Calculated properties

splitting of adsorbed SiHBr into adsorbed SiBr and one hydrogen adatom on the silicon-terminated (210) face of HfSi (axis lengths b < c < a) | rev-vdW-DF2 (remark: this method missed its lab check) | activation barrier from the adsorbed reactant: 0.46 eV
gas-phase abstraction SiH(N(CH3)2)3 + CH3 → SiH(N(CH2)(CH3))(N(CH3)2)2 + CH4 | ωB97M-V//ωB97X-D3(BJ) (remark: this method missed its lab check on activation energies) | activation enthalpy at 298 K (from separated reactants, doublet path): 32.8 kJ/mol